According to r2SCAN, Ba2LaTaO6 (R-3, No. 148) has a lowest optical phonon at the zone centre (negative if imaginary) of 32.68 cm⁻¹, a mean electronic relative permittivity of 4.312, a long-wavelength refractive index (mean over directions) of 2.076 and a birefringence (extraordinary less ordinary index) of -0.026.
At the PET-OMat-S (machine-learned potential) level, CaAlLaAg (P4mm, No. 99) shows a lowest optical phonon at the zone centre (negative if imaginary) of 78.44 cm⁻¹.
At the PET-OMat-S (machine-learned potential) level, Cd2Zn3Se3Te2 (R3m) (+1% biaxial strain in the (11-20) plane, other dimensions held) shows a lowest optical phonon at the zone centre (negative if imaginary) of 11.72 cm⁻¹.
According to r2SCAN, CsCuAlF6 (C2, No. 5) (using the CsAgAlF6 cell parameters) has a lowest optical phonon at the zone centre (negative if imaginary) of 51.30 cm⁻¹.
According to PET-OMat-S (machine-learned potential), LaPdCuZn (R3m, No. 160) (under biaxial strain of -3.6% in the (11-20) plane) has a lowest optical phonon at the zone centre (negative if imaginary) of 85.31 cm⁻¹.
According to PET-OMat-S (machine-learned potential), Ca2Ni3Au (R-3m, No. 166) has a lowest optical phonon at the zone centre (negative if imaginary) of 105.2 cm⁻¹.
According to rev-vdW-DF2, SrOs2O6 (P-31m, No. 162) has a lowest optical phonon at the zone centre (negative if imaginary) of 100.4 cm⁻¹.
At the PBEsol level, Pd5Pt (P4/mmm) (on the lattice of Pd5Ni) shows a lowest optical phonon at the zone centre (negative if imaginary) of 75.40 cm⁻¹.
According to SevenNet-0 (machine-learned potential), Tl3H2F (I4/mmm) has a lowest optical phonon at the zone centre (negative if imaginary) of -471.5 cm⁻¹.
At the r2SCAN level, InAl3N2As2 (Cm) shows a lowest optical phonon at the zone centre (negative if imaginary) of 39.38 cm⁻¹.
At the LDA level, TlSnSe3 (P-31m, No. 162) shows a lowest optical phonon at the zone centre (negative if imaginary) of 17.39 cm⁻¹.
According to PBEsol, Pd5In (P4/mmm) has a lowest optical phonon at the zone centre (negative if imaginary) of 89.45 cm⁻¹.
At the LDA level, Ruddlesden-Popper Ba2SnO4 (I4/mmm) (+4.5% shear strain between [001] and [100]) shows a lowest optical phonon at the zone centre (negative if imaginary) of 96.58 cm⁻¹.
According to r2SCAN, InB4NAs4 (R3m, No. 160) (under biaxial strain of +1.2% in the (10-10) plane) has a lowest optical phonon at the zone centre (negative if imaginary) of 67.09 cm⁻¹.
According to SevenNet-l3i5 (machine-learned potential), NbV2C (Cmcm, No. 63) has a lowest optical phonon at the zone centre (negative if imaginary) of 119.6 cm⁻¹.
At the PET-OMat-S (machine-learned potential) level, Ta5Mo3 (Pmm2, No. 25) shows a lowest optical phonon at the zone centre (negative if imaginary) of 100.4 cm⁻¹.
At the PBEsol level, Rb2BaCd2O4 (C2/m, No. 12) shows a lowest optical phonon at the zone centre (negative if imaginary) of 56.91 cm⁻¹, a mean electronic relative permittivity of 3.887 and a long-wavelength refractive index (mean over directions) of 1.972.
According to PBEsol, KNa2SbO4 (I-42m) has a lowest optical phonon at the zone centre (negative if imaginary) of 100.8 cm⁻¹, a mean electronic relative permittivity of 2.874, a long-wavelength refractive index (mean over directions) of 1.695 and a birefringence (extraordinary less ordinary index) of 0.016.
At the rVV10 level, ordered Zr0.5Ti0.5Te2 (P2/m, No. 10) (shear strain of +1.8% between the [010] and [100] directions) shows a lowest optical phonon at the zone centre (negative if imaginary) of 65.87 cm⁻¹.
At the MACE-MPA-0 (machine-learned potential) level, Hf2AlB6 (P6/mmm) shows a lowest optical phonon at the zone centre (negative if imaginary) of 102.7 cm⁻¹.
At the PBEsol level, ScRh2NiB (P4/mmm, No. 123) (under biaxial strain of -3% in the (110) plane) shows a lowest optical phonon at the zone centre (negative if imaginary) of 24.96 cm⁻¹.
At the PBEsol level, Hg4SSe2Te (Pmm2) shows a lowest optical phonon at the zone centre (negative if imaginary) of 14.70 cm⁻¹, a mean lattice thermal conductivity at 300 K of 0.575 W/(m K) and a mean lattice thermal conductivity at 300 K with a single isotope of each element of 0.576 W/(m K).
According to PBEsol, Hf2Ti3VN6 (P-3m1) has a lowest optical phonon at the zone centre (negative if imaginary) of 85.39 cm⁻¹.
According to PBEsol, MoAgGa2 (P4/mmm, No. 123) has a lowest optical phonon at the zone centre (negative if imaginary) of 126.9 cm⁻¹, a resistivity from phonons at 300 K (in the basal plane) of 21.84 μΩ cm, a resistivity from phonons at 300 K (along c) of 18.21 μΩ cm, an electron-phonon coupling constant λ of 0.525 and an electrons' mean free path at 300 K of 6.858 nm.